First-principles data

Formula & Space group & Functional & Spectral width of the indefinite-permittivity range [eV] & avg. Im ε$_{inter}$ for λ from 800 to 2500 nm \\
\hline
SrRhAgAs & No. 129 & r2SCAN meta-GGA & 0.00 & 31 \\